Computed values

cubic Zr4Fe2N (No. 227) by r²SCAN → G-modulus 69.4 GPa, elastic modulus 178 GPa, negative ratio of transverse to axial strain 0.28, density 7.08 g/cm³, bulk modulus B 135 GPa, universal elastic anisotropy index 0.04